Calculated properties

Q: What does MACE-MPA-0 (machine-learned potential) give for CsRbK2CuAs2 (#160)?
A: The elastic constant C44 is 3.15 GPa, the Poisson's ratio (Hill average) is 0.323, the longitudinal speed of sound in a polycrystal is 2.814 km/s, the transverse speed of sound in a polycrystal is 1.440 km/s and the elastic Debye temperature is 139.8 K.

Q: What does MACE-MPA-0 (machine-learned potential) give for CoPt2Al4 (R-3m)?
A: The elastic constant C44 is 64.62 GPa, the Poisson's ratio (Hill average) is 0.307, the longitudinal speed of sound in a polycrystal is 5.332 km/s, the transverse speed of sound in a polycrystal is 2.814 km/s and the elastic Debye temperature is 380.6 K.

Task: estimate the GGA-PBEsol result for Ba2HgP2 (#139).
Answer: elastic constant C44 0.77 GPa and Poisson's ratio (Hill average) 0.350

Q: What does MACE-MPA-0 (machine-learned potential) give for Ni3Pb (#194)?
A: The elastic constant C44 is 54.73 GPa, the Poisson's ratio (Hill average) is 0.330, the longitudinal speed of sound in a polycrystal is 3.903 km/s, the transverse speed of sound in a polycrystal is 1.964 km/s and the elastic Debye temperature is 272.6 K.

Task: estimate the HSE03 result for MgRuCuSn (#216).
Answer: elastic constant C44 81.87 GPa and Poisson's ratio (Hill average) 0.370

Q: What does SevenNet-l3i5 (machine-learned potential) give for AuSnAs (#156)?
A: The elastic constant C44 is 27.89 GPa, the Poisson's ratio (Hill average) is 0.379, the longitudinal speed of sound in a polycrystal is 3.105 km/s, the transverse speed of sound in a polycrystal is 1.371 km/s and the elastic Debye temperature is 161.7 K.

Q: What does GGA-PBEsol give for LiRh2Mg (Fm-3m)?
A: The elastic constant C44 is 62.78 GPa and the Poisson's ratio (Hill average) is 0.382.

Task: estimate the PET-OMat-S (machine-learned potential) result for Co2RuSi2 (#139).
Answer: elastic constant C44 22.13 GPa, Poisson's ratio (Hill average) 0.422, longitudinal speed of sound in a polycrystal 5.708 km/s, transverse speed of sound in a polycrystal 2.096 km/s and elastic Debye temperature 306.1 K